Calculated properties

According to DFT-PBEsol, P21/c HfO2 with 6.25% of the cations replaced by Ca, charge-balanced by O vacancies at 3.12% site concentration (relaxed lattice parameters and positions (zero stress), one Hf30Ca2O62 SQS, no configurational averaging) (remark: not checked against measurements) has a total energy relative to the ferroelectric orthorhombic phase (Pca21) of -42.9 meV per formula unit.